Computed values

beta-tin Si (I41/amd), Sb substituting for Si, 1 in 48 | r²SCAN | substitution energy: 0.72 eV
S3 Se1 Sn1 Ti1 (P3m1), neutral S self-interstitial, cell size N_atoms = 24 | PBE+D3(BJ) (remark: doubtful: the moment doesn't fit the electron count, so bands are partly filled on this k-mesh) | calculated occupied-unoccupied gap: 0.000 eV
ordered Hf₀.₇₅Ti₀.₂₅O₂ (I4̄2m), neutral Hf vacancy (8-fold site), cell size N_atoms = 24 | LDA | calculated largest spacing between adjacent energy levels near the Fermi level: 2.839 eV | calculated occupied-unoccupied gap: 0.000 eV
ordered W₀.₅Mo₀.₅S₀.₅Te₁.₅ (P3m1), neutral Te vacancy (site 3 of 3), cell size N_atoms = 24 | GGA-PBE (remark: doubtful) | net spin magnetisation per cell: 0.000 Bohr magnetons
ordered Sn₀.₅Ge₁.₅SiN₄ (Pm), neutral N vacancy (site 8 of 8), cell size N_atoms = 28 | LDA (remark: doubtful) | net spin magnetisation per cell: 0.374 Bohr magnetons | largest single-site spin moment (m_max): 0.199 Bohr magnetons
L12 LiAu₃(1 1 1), 4.6 Å thick | GGA-PBEsol | mean nearest-neighbour (NN) spacing: 2.794 Å | distance between the top and bottom atomic planes of the slab: 2.393 Å | shortest interatomic distance: 2.787 Å
Pt2 S3 Tl1 (P3̄m1) | HSE | calculated largest spacing between adjacent energy levels near the Fermi level: 1.980 eV | calculated occupied-unoccupied gap: 1.980 eV
Se1 Te1 Zr1 (P3m1), neutral Se vacancy, cell size N_atoms = 27 | r2SCAN+D3(BJ) | electronic DOS in a window of about ±0.4 eV centered on the Fermi energy: 0.327 states/eV per atom
ordered Sn₀.₇₅Si₀.₂₅ (P4̄m2) | GGA-PBEsol | frequency of the highest optical mode at Γ in the computed cell: 313.2 cm-1 | enthalpy of mixing ΔH_mix with respect to pure Fd3̄m silicon and Fd3̄m tin: 102.2 meV/atom
Si3C2Ge (I-4m2) | MACE-MPA-0 (machine-learned potential) | volume per atom: 13.3 Å3/atom
Ge4 Si1 Sn1(1 0 0) (Imm2), 8.2 Å layer with hydrogen surface passivation | GGA-PBEsol | calculated smallest valence-to-conduction band gap at the same k-point: 0.721 eV
Co3 Ir1 Mn4 Si4 (Pm) | LDA | average distance d_avg from Co to the 4 nearest atoms: 2.234 Å | average distance d_avg from Ir to the 4 nearest atoms: 2.330 Å
IrCoSi2 (P21), (001) surface, 13.9 Å film | HSEsol (remark: doubtful: the step to a band edge, which was taken from another method's bands, may not hold here) | calculated bandgap: 0.00 eV
AuBr (P42/ncm), sheet, 3 layers | vdW-DF-cx | electron effective mass: 0.64 m₀
2H-SnS2 (P-3m1), sheet, 3 layers | optB88-vdW | ionisation energy: 6.76 eV [observed: SnS2 (P-3m1): ionisation energy = 6.44 eV (single crystal, 300 K, slight surface contamination, possible band bending, XPS)]
P2-NaCoO2 (P63/mmc), (11-20) surface, 4.4 Å film | vdW-DF-cx (remark: doubtful: it includes the strain energy of another functional's geometry) | γ_surf: 1.72 J m-2